First-principles data

compound, system, theory, remark, quadrupole coupling C_Q of ⁷¹Ga [MHz], field-gradient asymmetry η
amorphous InGaZnO₄ with a low mass density of 4.75 g cm⁻³, "Ga atom (bonded to 4 O; 2.59 Å from the defect) at interstitial H (charge -1; as a hydroxyl; nearest metals Ga at 2.6 Å, In at 2.9 Å, In at 3.0 Å, Ga at 3.8 Å and Zn at 3.8 Å)", DFT (r2SCAN), "such values missed their lab check; a learned potential made the glass; metals trap two of the electrons, and in HSE06 such forms are almost never as stable as charge +1", 6.6, 0.72